WMoGe2Si2 in C2/m; PBEsol; density of states within about 0.4 eV of the Fermi level: 0.186 states/eV per atom
GaIn5N3As3 in No. 157, point defect P_As (next to 1 Ga and 3 In), 1-in-9 replacement; PBE; density of states within about 0.4 eV of the Fermi level: 0.206 states/eV per atom
ordered NiGe0.25Si0.75 in No. 25; WC; density of states within about 0.4 eV of the Fermi level: 0.302 states/eV per atom
Al2CuPt in No. 123, neutral point defect V_Pt, 32-atom supercell; PBEsol; density of states within about 0.4 eV of the Fermi level: 0.261 states/eV per atom
TiNbSr2O6 in No. 123, neutral point defect V_O (next to 2 Nb), 30-atom supercell; PBEsol; density of states within about 0.4 eV of the Fermi level: 0.272 states/eV per atom
TaNb2C3 in P2/m; PBE; density of states within about 0.4 eV of the Fermi level: 0.345 states/eV per atom
Ti3Zr2HfN6 in No. 8, point defect S_N (next to 1 Hf, 3 Ti and 2 Zr), 16.7% S doping; PBEsol; density of states within about 0.4 eV of the Fermi level: 0.405 states/eV per atom
CoTi in No. 221, point defect Zr_Ti, 1-in-16 replacement; PBEsol; density of states within about 0.4 eV of the Fermi level: 1.069 states/eV per atom; spin polarisation near the Fermi level: 12.47 %; net spin moment of the cell: 10.49 μB; largest spin moment on one atom: 0.687 μB
Pt in No. 225, neutral point defect N_i, 27-atom supercell; r2SCAN; density of states within about 0.4 eV of the Fermi level: 1.165 states/eV per atom
NiPd2PtSi4 in No. 6, neutral point defect Pd_Pt (site 2 of 2), 32-atom supercell; PBEsol; density of states within about 0.4 eV of the Fermi level: 0.281 states/eV per atom
Zr2IrPdNi4Si8 in Pm; PBEsol; density of states within about 0.4 eV of the Fermi level: 0.348 states/eV per atom; energy of mixing from ZrPdNi2Si4 and ZrIrNi2Si4 in the Pm structure: -9.727 meV/atom
CuNi3I8 in C2/m; PBE+D3(BJ); density of states within about 0.4 eV of the Fermi level: 0.625 states/eV per atom; spin polarisation near the Fermi level: 13.77 %; largest spin moment on one atom: 1.133 μB
Ag3Au3In2 in Pmm2; PW91; density of states within about 0.4 eV of the Fermi level: 0.272 states/eV per atom
C15 Zn2Zr; PBEsol; density of states within about 0.4 eV of the Fermi level: 0.952 states/eV per atom
PbGe7 in No. 156, neutral point defect F_i, 32-atom supercell; PBE; density of states within about 0.4 eV of the Fermi level: 0.157 states/eV per atom
Ti4C3N in Pm-3m, O substituting for N, 1 in 4; LAK; density of states within about 0.4 eV of the Fermi level: 0.234 states/eV per atom